DFT results

[DFT (r2SCAN)] wurtzite carborundum, (10-10)-oriented surface, 10.7 Å layer with hydrogen surface passivation: surface energy referenced to the bulk and molecular H2 = 0.013 J m⁻²
[SevenNet-l3i5 (machine-learned potential)] wurtzite SiGe [P6_3mc], (11-20)-oriented surface, 9.9 Å layer with hydrogen surface passivation: surface energy referenced to the bulk and molecular H2 = 0.263 J m⁻²